Task: estimate the r²SCAN result for Cd incorporated on the Ni sublattice in B20 NiSi (1 out of 16) (remark: doubtful: the average over energy may be far from the value at the Fermi level itself, and can even change the other way).
Answer: electronic density of states near the Fermi level (within about 0.4 eV) 0.396 states/eV per atom

Task: estimate the rVV10 result for I incorporated on the S sublattice (site 2 of 3) in rhombohedral Sb4S3SeTe2 (R3m) (8.33% I-doped).
Answer: unit-cell edge length a 4.272 angstrom, cell parameter along the c axis 57.08 angstrom, mean distance between the dopant and its 3 nearest neighbours 3.287 angstrom and atomic volume change ΔΩ/Ω0 5.822 %

Task: estimate the PET-MAD-S 1.6 (machine-learned potential) result for a neutral N vacancy defect (site 2 of 4) in trigonal Nb3V2CN4 (P3m1) (40-atom cell, chemical potentials of the pure elements).
Answer: E_f 3.6 eV

Q: What does PBEsol give for rhombohedral Ca2ZrPbO6 (R3)?
A: The volume per atom is 14 Å^3/atom.

Task: estimate the HSE06 result for Ca2Zn11CuGe4 (I4/mmm).
Answer: volume per atom 17 Å^3/atom

Task: estimate the r²SCAN result for the (11-20) facet of hexagonal ordered YAs0.5Sb0.5 (P63/mmc) (10.4 Å thin film).
Answer: electronic density of states near the Fermi level (within about 0.2 eV) 0.174 states/eV per atom

Q: What does HSE06 give for Ga substituting for Al in CuAlSSe (I212121) (1 in 8) (remark: doubtful: it includes the strain energy of another functional's geometry)?
A: The substitution energy is 0.9 eV.

Task: estimate the WC result for half-Heusler DyPtSb.
Answer: magnetic moment per atom 1.7 μB per atom

Task: estimate the PBEsol+D3(BJ) result for the (11-20) facet of rhombohedral SrCaNI (R-3m) (9.6 Å thin film).
Answer: ionisation energy 3.0 eV

Task: estimate the r2SCAN+SOC result for V substituting for Nb (site 1 of 2) in NbC (P63/mmc) (1 in 24).
Answer: substitution energy 0.7 eV

Q: What does AM05 give for a neutral interstitial C atom in rhombohedral Fe3CoSi4 (R3) (32 atoms per supercell)?
A: The electronic density of states near the Fermi level (within about 0.4 eV) is 0.698 states/eV per atom, the near-EF spin polarization is -13.81 %, the total spin moment ms of the cell is 6.122 Bohr magnetons and the largest local magnetic moment (spin contribution) is 0.496 Bohr magnetons.

Q: What does PET-OMat-S (machine-learned potential) give for cubic NaCaP (F-43m)?
A: The longitudinal wave speed cL in a polycrystal is 5.865 km s⁻¹, the polycrystalline transverse sound velocity is 3.454 km s⁻¹ and the Debye temperature from elastic wave velocities is 384.7 K.